crystal; symmetry; method; volume [Å³/atom]
CdHg3S2Te2; Amm2; DFT (r2SCAN); 30.5